Calculated properties

- gaseous Ge(hmds)2, name: bis(bis(trimethylsilyl)amido)germanium: binary-encounter-Bethe (BEB) theory on G0W0 levels//ωB97X-D3(BJ) (remark: this method missed its lab check) peak electron-impact total ionization cross section (TICS) 61.3 Å²
- gaseous CH2=CHCN, name: acrylonitrile: binary-encounter-Bethe (BEB) theory on G0W0 levels//ωB97X-D3(BJ) (remark: this method missed its lab check) peak electron-impact total ionization cross section (TICS) 7.95 Å²
- gaseous NbF2Cl3, name: trichlorodifluoroniobium: binary-encounter-Bethe (BEB) theory on G0W0 levels//ωB97X-D3(BJ) (remark: not checked against measurements) peak electron-impact total ionization cross section (TICS) 15.8 Å², peak position of the electron-impact ionization cross section 82 eV
- gaseous SbF2Br, name: bromodifluoroantimony: binary-encounter-Bethe (BEB) theory on Hartree-Fock orbitals with an ωB97M-V threshold (remark: this method missed its lab check) peak electron-impact total ionization cross section (TICS) 8.83 Å²
- gaseous Rh(iPr-amd)(C2H4), name: (N,N'-diisopropylacetamidinato)(ethylene)rhodium: binary-encounter-Bethe (BEB) theory on G0W0 levels//ωB97X-D3(BJ) (remark: not checked against measurements) peak electron-impact total ionization cross section (TICS) 42.5 Å², peak position of the electron-impact ionization cross section 72 eV
- gaseous GaMe2(OPh), name: dimethyl(phenoxo)gallium: binary-encounter-Bethe (BEB) theory on Hartree-Fock orbitals with an ωB97M-V threshold (remark: this method missed its lab check) peak electron-impact total ionization cross section (TICS) 22.5 Å²
- gaseous CoCp(PF3), name: (cyclopentadienyl)(trifluorophosphine)cobalt: binary-encounter-Bethe (BEB) theory on G0W0 levels//ωB97X-D3(BJ) (remark: not checked against measurements) peak electron-impact total ionization cross section (TICS) 21.5 Å², peak position of the electron-impact ionization cross section 92 eV
- gaseous WO2(OMe)2, name: dimethoxodioxotungsten: binary-encounter-Bethe (BEB) theory on G0W0 levels//ωB97X-D3(BJ) (remark: not checked against measurements) peak electron-impact total ionization cross section (TICS) 16.9 Å², peak position of the electron-impact ionization cross section 87 eV
- gaseous SbMe2(NiPr2), name: (diisopropylamido)dimethylantimony: binary-encounter-Bethe (BEB) theory on G0W0 levels//ωB97X-D3(BJ) (remark: this method missed its lab check) peak electron-impact total ionization cross section (TICS) 32.2 Å²
- gaseous SbH2(NHtBu), name: (tert-butylamido)dihydridoantimony: binary-encounter-Bethe (BEB) theory on G0W0 levels//ωB97X-D3(BJ) (remark: this method missed its lab check) peak electron-impact total ionization cross section (TICS) 20.0 Å²
- gaseous SiCl(OEt), name: chloro(ethoxo)silicon: binary-encounter-Bethe (BEB) theory on G0W0 levels//ωB97X-D3(BJ) (remark: this method missed its lab check) peak electron-impact total ionization cross section (TICS) 14.0 Å²
- gaseous PhNO2, name: nitrobenzene: binary-encounter-Bethe (BEB) theory on G0W0 levels//ωB97X-D3(BJ) (remark: this method missed its lab check) peak electron-impact total ionization cross section (TICS) 17.5 Å²
- gaseous SiF3(acac), name: (acetylacetonato)trifluorosilane: binary-encounter-Bethe (BEB) theory on Hartree-Fock orbitals with an ωB97M-V threshold (remark: this method missed its lab check) peak electron-impact total ionization cross section (TICS) 17.0 Å²
- gaseous RuO(OH)2, name: dihydroxooxoruthenium: binary-encounter-Bethe (BEB) theory on G0W0 levels//ωB97X-D3(BJ) (remark: not checked against measurements; a ground state's spin is unsure) peak electron-impact total ionization cross section (TICS) 11.1 Å², peak position of the electron-impact ionization cross section 90 eV
- gaseous Ge(vinyl), name: vinylgermanium: binary-encounter-Bethe (BEB) theory on G0W0 levels//ωB97X-D3(BJ) (remark: this method missed its lab check) peak electron-impact total ionization cross section (TICS) 9.71 Å²
- gaseous V(OMe), name: methoxovanadium: binary-encounter-Bethe (BEB) theory on G0W0 levels//ωB97X-D3(BJ) (remark: not checked against measurements) peak electron-impact total ionization cross section (TICS) 10.1 Å², peak position of the electron-impact ionization cross section 76 eV